DFT results

With r²SCAN+rVV10, we obtain for a single K adatom on Cu(100) a distance to the nearest Cu atom (at the easiest hop's saddle) of 2.98 Å, a height above the clean surface's outermost atom (at the easiest hop's saddle) of 2.75 Å, a Bader charge (at the easiest hop's saddle) of 0.84 e and a magnitude of its Hirshfeld spin moment (at the easiest hop's saddle) of 0.00 μB.
With r²SCAN+rVV10, we obtain for one Cu adatom on pseudomorphic 2 ML Cu/Ru(0001) (remark: the added element's arrangement is assumed) a distance to the nearest Cu atom (at the easiest hop's saddle) of 2.30 Å, a height above the clean surface's outermost atom (at the easiest hop's saddle) of 1.63 Å, a Bader charge (at the easiest hop's saddle) of -0.04 e and a magnitude of its Hirshfeld spin moment (at the easiest hop's saddle) of 0.00 μB.